First-principles data

crystal & symmetry & functional & result \\
\hline
Sr4RhPt & C2/c, No. 15 & r2SCAN meta-GGA & transport spin polarization (negative if minority spins dominate) 0.00 %; smallest principal value of the plasma frequency tensor 1.78 eV; plasma frequency maximized over polarization directions 2.87 eV; bulk resistivity times mean free path, ρ_0λ 38.6 10⁻¹⁶ Ω m²; resistivity × electron MFP, best axis 25.6 10⁻¹⁶ Ω m²; ρλ along the worst axis 59.7 10⁻¹⁶ Ω m² \\
InSnO2 & R-3m, No. 166 & r2SCAN meta-GGA & transport spin polarization (negative if minority spins dominate) 0.00 %; smallest principal value of the plasma frequency tensor 1.73 eV; plasma frequency maximized over polarization directions 6.99 eV; bulk resistivity times mean free path, ρ_0λ 19.5 10⁻¹⁶ Ω m²; resistivity × electron MFP, best axis 13.5 10⁻¹⁶ Ω m²; ρλ along the worst axis 166.3 10⁻¹⁶ Ω m² \\
Sr2AuIn3 & Cm & r2SCAN meta-GGA & transport spin polarization (negative if minority spins dominate) 0.00 %; smallest principal value of the plasma frequency tensor 2.91 eV; plasma frequency maximized over polarization directions 4.05 eV; bulk resistivity times mean free path, ρ_0λ 24.3 10⁻¹⁶ Ω m²; resistivity × electron MFP, best axis 18.9 10⁻¹⁶ Ω m²; ρλ along the worst axis 32.7 10⁻¹⁶ Ω m² \\
Y2Rh3Ge & R-3m, No. 166 & r2SCAN meta-GGA & transport spin polarization (negative if minority spins dominate) 0.00 %; smallest principal value of the plasma frequency tensor 3.48 eV; plasma frequency maximized over polarization directions 5.74 eV; bulk resistivity times mean free path, ρ_0λ 13.5 10⁻¹⁶ Ω m²; resistivity × electron MFP, best axis 8.2 10⁻¹⁶ Ω m²; ρλ along the worst axis 20.1 10⁻¹⁶ Ω m² \\
Sb4AsTe7 & P-3m1, No. 164 & r2SCAN+rVV10 & transport spin polarization (negative if minority spins dominate) 0.00 %; rms Fermi velocity 3.67 10⁵ m/s; smallest principal value of the plasma frequency tensor 1.45 eV; bulk resistivity times mean free path, ρ_0λ 44.9 10⁻¹⁶ Ω m²; resistivity × electron MFP, best axis 37.8 10⁻¹⁶ Ω m²; ρλ along the worst axis 72.2 10⁻¹⁶ Ω m² \\
nickelphosphide (Ni3P) & - & r2SCAN meta-GGA & transport spin polarization (negative if minority spins dominate) 0.00 %; smallest principal value of the plasma frequency tensor 2.04 eV; plasma frequency maximized over polarization directions 3.49 eV; bulk resistivity times mean free path, ρ_0λ 17.4 10⁻¹⁶ Ω m²; resistivity × electron MFP, best axis 10.2 10⁻¹⁶ Ω m²; ρλ along the worst axis 26.9 10⁻¹⁶ Ω m² \\
Li3AgGe & R3m, No. 160 & r2SCAN+rVV10 & transport spin polarization (negative if minority spins dominate) 0.00 %; rms Fermi velocity 8.60 10⁵ m/s; smallest principal value of the plasma frequency tensor 3.90 eV; bulk resistivity times mean free path, ρ_0λ 15.6 10⁻¹⁶ Ω m²; resistivity × electron MFP, best axis 12.9 10⁻¹⁶ Ω m²; ρλ along the worst axis 27.4 10⁻¹⁶ Ω m² \\
GaSnBi & I4mm & r2SCAN+rVV10 & transport spin polarization (negative if minority spins dominate) 0.00 %; rms Fermi velocity 13.72 10⁵ m/s; smallest principal value of the plasma frequency tensor 7.19 eV; bulk resistivity times mean free path, ρ_0λ 8.7 10⁻¹⁶ Ω m²; resistivity × electron MFP, best axis 7.3 10⁻¹⁶ Ω m²; ρλ along the worst axis 13.6 10⁻¹⁶ Ω m² \\
ZrInSn & Cmcm, No. 63 & r2SCAN meta-GGA & transport spin polarization (negative if minority spins dominate) 0.00 %; smallest principal value of the plasma frequency tensor 3.89 eV; plasma frequency maximized over polarization directions 4.66 eV; bulk resistivity times mean free path, ρ_0λ 17.3 10⁻¹⁶ Ω m²; resistivity × electron MFP, best axis 14.1 10⁻¹⁶ Ω m²; ρλ along the worst axis 19.8 10⁻¹⁶ Ω m² \\
MoTcB & Cmcm, No. 63 & r2SCAN meta-GGA & transport spin polarization (negative if minority spins dominate) 0.00 %; smallest principal value of the plasma frequency tensor 4.89 eV; plasma frequency maximized over polarization directions 6.94 eV; bulk resistivity times mean free path, ρ_0λ 7.1 10⁻¹⁶ Ω m²; resistivity × electron MFP, best axis 5.7 10⁻¹⁶ Ω m²; ρλ along the worst axis 11.6 10⁻¹⁶ Ω m² \\
Mg4PdCu & I422, No. 97 & r2SCAN meta-GGA & transport spin polarization (negative if minority spins dominate) 0.00 %; smallest principal value of the plasma frequency tensor 6.18 eV; plasma frequency maximized over polarization directions 6.96 eV; bulk resistivity times mean free path, ρ_0λ 10.7 10⁻¹⁶ Ω m²; resistivity × electron MFP, best axis 10.3 10⁻¹⁶ Ω m²; ρλ along the worst axis 11.4 10⁻¹⁶ Ω m² \\
Nb5Se4 & I4/m, No. 87 & r2SCAN+rVV10 & transport spin polarization (negative if minority spins dominate) 0.00 %; rms Fermi velocity 3.55 10⁵ m/s; smallest principal value of the plasma frequency tensor 2.80 eV; bulk resistivity times mean free path, ρ_0λ 20.6 10⁻¹⁶ Ω m²; resistivity × electron MFP, best axis 14.9 10⁻¹⁶ Ω m²; ρλ along the worst axis 25.6 10⁻¹⁶ Ω m² \\